Computed values

zinc blende GaP, H interstitial complexed with substitutional Zn on the Ga site (H_i–Zn_Ga), charge -1, spin 1/2, about Cs symmetry, nucleus: Zn with 4 P at 2.33 to 2.42 Å and 1 H at 2.44 Å, part of the defect, 3.89 Å from the atom with the most spin / HSE (remark: this charge is never the stable one; the isotropic part lacks core polarization) / principal ⁶⁷Zn hyperfine value (smallest in size): 33.8 MHz / principal ⁶⁷Zn hyperfine value (middle in size): 34.6 MHz / principal ⁶⁷Zn hyperfine value (largest in size): 40.6 MHz
bixbyite In2O3 in Ia-3, substitutional Zn on the In site complexed with substitutional Ti on the In site (ZnIn–TiIn), charge +1, spin 1/2, on the In site with 6 O at a mean 2.19 Å and the In site with 6 O at a mean 2.19 Å, about C1 symmetry, nucleus: Zn with 4 O at 1.98 to 2.13 Å, part of the defect, 2.68 Å from the atom with the most spin / HSE (remark: a lower, rearranged state exists; the isotropic part lacks core polarization) / principal ⁶⁷Zn hyperfine value (smallest in size): -13.9 MHz / principal ⁶⁷Zn hyperfine value (middle in size): -16.7 MHz / principal ⁶⁷Zn hyperfine value (largest in size): -17.3 MHz
wurtzite ZnO in P6_3mc, vacancy on the O sublattice complexed with substitutional Ag on the Zn site (VO–AgZn), charge 0, spin 1/2, about Cs symmetry, nucleus: Zn with 3 O at 1.93 to 1.94 Å, 2.79 Å from the atom with the most spin / HSE (remark: this charge is never the stable one; the isotropic part lacks core polarization) / principal ⁶⁷Zn hyperfine value (smallest in size): 41.8 MHz / principal ⁶⁷Zn hyperfine value (middle in size): 42.2 MHz / principal ⁶⁷Zn hyperfine value (largest in size): 60.0 MHz